Simulation summary

PBEsol run on chalcopyrite magnesium silicon nitride finished: hole mass (harmonic mean over directions) = 1.420 m_e
TASK run on CaCdOS (P63mc), +1% uniaxial strain along [0001] finished: hole mass (harmonic mean over directions) = 0.647 m_e
LDA run on m-zirconium dioxide, +1.5% shear strain between [010] and [100] (remark: doubtful) finished: hole mass (harmonic mean over directions) = 2.685 m_e
r2SCAN+D3(BJ) run on CaAl2SnO6 (P-3m1) finished: hole mass (harmonic mean over directions) = 1.445 m_e, shear modulus (Hill average) = 66.90 GPa, Young's modulus (Hill average) = 178.4 GPa, elastic constant C11 = 236.0 GPa, elastic constant C12 = 115.1 GPa
PBEsol run on ordered Mg0.5Cd0.5S (P3m1), on the lattice of MgZnS2 finished: hole mass (harmonic mean over directions) = 0.524 m_e
LDA run on CsKInBi (R3m) finished: hole mass (harmonic mean over directions) = 0.643 m_e
HSE06 run on Rb2LiAuH6 (I4/mmm), +0.5% uniaxial strain along [100] (remark: doubtful) finished: hole mass (harmonic mean over directions) = 0.863 m_e
r2SCAN run on Cs3NbSe2Te2 (Fmm2) finished: hole mass (harmonic mean over directions) = 1.401 m_e
r2SCAN run on AlB4As5 (Imm2) (remark: doubtful) finished: hole mass (harmonic mean over directions) = 0.268 m_e
PBEsol run on KTO (Pm-3m), +2% biaxial strain in the (110) plane (remark: doubtful) finished: hole mass (harmonic mean over directions) = 1.482 m_e
r2SCAN run on CsYHgSe3 (Cmcm), +0.75% uniaxial strain along [010] finished: hole mass (harmonic mean over directions) = 0.491 m_e, energy relative to the unstrained cell = 0.129 meV/atom, uniaxial stress, positive in tension = 0.212 GPa
r2SCAN run on Ba2In3GaO8 (P3) finished: hole mass (harmonic mean over directions) = 0.996 m_e